First-principles data

Compound, Symmetry, Functional, Result
BiIn2IrO8, Cmmm, r2SCAN shifted to the HSE06 gap, refractive index along the a axis at 589 nm 3.11; refractive index along the b axis at 589 nm 2.43; c-axis refractive index at 589 nm 3.32
CoZnMg6O8, P4/mmm, r2SCAN+U, Zn 3d PDOS per atom integrated over occupied states 9.9; Zn 3d-band center vs. VBM (occupied states) -4.90 eV; Co 3d PDOS per atom integrated over occupied states 7.2; Co 3d-band center vs. VBM (occupied states) -2.46 eV; O 2p PDOS per atom integrated over occupied states 5.5; O 2p-band center vs. VBM (occupied states) -2.89 eV
RbUS2O8, P6_3/mmc, r2SCAN+U, magnitude of m_s(U) with SOC 2.51 Bohr magnetons; total spin magnetic moment with spin-orbit coupling 2.90 μB per formula unit
MnNi4Al, C2/m, r2SCAN, N(E_F) 0.58 per eV per atom